DFT results

Within PBEsol on HSE06 geometries, C on O's site next to C on O's site in monoclinic HfO2 in P21/c (charge +1, spin 1/2, on the O site with 3 Hf at a mean 2.08 Å and the O site with 3 Hf at a mean 2.08 Å, about C1 symmetry, nucleus: Hf with 6 O at 2.05 to 2.21 Å and 1 C at 2.36 Å, 2.36 Å from the atom with the most spin) (remark: hardly checked against measurements for such a metal; the orbital term is left out, and may be large; the isotropic part lacks core polarization) is found to have a ¹⁷⁷Hf Fermi contact hyperfine interaction of -8.93 MHz and a ¹⁷⁷Hf anisotropic hyperfine parameter b (A∥ = a + 2b) of 2.13 MHz.